DFT results

## monoclinic W2AlInO8 [Cm]
PET-OMat-S (machine-learned potential) results
remark: doubtful
transverse elastic wave velocity in the polycrystal: 3.515 km/s
Debye temperature (elastic): 516.7 K

## triclinic SnGe2Si7 [P1], neutral Va_Si defect (site 2 of 7), 30-atom supercell
HSEsol results
remark: doubtful: a hybrid seldom loses a moment, so this one has probably kept a false state from its start
theoretical electronic gap between occupied and empty levels: 0.000 eV
total spin moment per cell: 0.000 μB
largest on-site spin moment: 0.014 μB

## cubic MgTiZn2 [Fm-3m]
GGA-PBEsol results
average volume per atom: 15.6 Å³ per atom

## LiCrSe2, slab cut parallel to the (11-20) plane, ~7 Å slab cut parallel to {110} of the cubic parent structure, with Na occupying the outermost Li sites
GGA-PBEsol results
work function Φ: 3.99 eV